LaAlF6 in Fm-3m (+2% uniaxial strain along [110], other dimensions held) was studied in AM05 (remark: doubtful), where its hole effective mass (harmonic mean over directions) equals 5.545 m_e.